GAM predicts that a Mg dopant on a Ge site (site 2 of 3) in IrGe4 (P3121) (1 out of 24) has a D(E) averaged from about 0.4 eV below to about 0.4 eV above E_F of 0.277 states/eV per atom.

SCAN+rVV10 gives MgRh2In (Cmcm) a D(E) averaged from about 0.4 eV below to about 0.4 eV above E_F of 0.325 states/eV per atom.

r²SCAN+D3(BJ) predicts that W4MoO12 (I4/mmm) has a D(E) averaged from about 0.4 eV below to about 0.4 eV above E_F of 0.326 states/eV per atom, a spin polarization near the Fermi level of 6.42 % and a maximum spin magnetic moment on a single atom of 1.331 μ_B.

PBEsol predicts that a Si dopant on a Ga site (6-fold site) in Ca3Cu2Ga9 (Immm) (with 2.78% silicon) has a D(E) averaged from about 0.4 eV below to about 0.4 eV above E_F of 0.297 states/eV per atom.

HSE06 gives Heusler TiCu2Al a D(E) averaged from about 0.4 eV below to about 0.4 eV above E_F of 0.333 states/eV per atom.

HSE06 gives RuIrS4 (P21/c) a D(E) averaged from about 0.4 eV below to about 0.4 eV above E_F of 0.383 states/eV per atom.

PBEsol gives a Sn dopant on a Bi site in Zr6PdBi2 (P31m) (1 out of 6) a D(E) averaged from about 0.4 eV below to about 0.4 eV above E_F of 0.802 states/eV per atom.

HSE06 gives a neutral vacant O site (4-fold site) in Ca2IrO4 (Cmmm) (supercell of 28 atoms) a D(E) averaged from about 0.4 eV below to about 0.4 eV above E_F of 0.224 states/eV per atom.

N12 gives Ir7NiSnGe3 (Cm) a D(E) averaged from about 0.4 eV below to about 0.4 eV above E_F of 0.645 states/eV per atom.

HSE06 gives ZrNb3V8 (P3m1) a D(E) averaged from about 0.4 eV below to about 0.4 eV above E_F of 0.969 states/eV per atom.

PBEsol predicts that a neutral Mg antisite on the Sn site in Mg5Sn2 (C2/c) (supercell of 28 atoms) has a D(E) averaged from about 0.4 eV below to about 0.4 eV above E_F of 0.362 states/eV per atom.

BLYP gives a Ti dopant on a Sn site in Cu3Au-type Ni3Sn (with 12.5% titanium) a D(E) averaged from about 0.4 eV below to about 0.4 eV above E_F of 0.786 states/eV per atom.